LDA gives the (010) surface of Li2PbO3 (C2/c) (4.6 Å film) an ionization potential (IP) of 5.2 eV.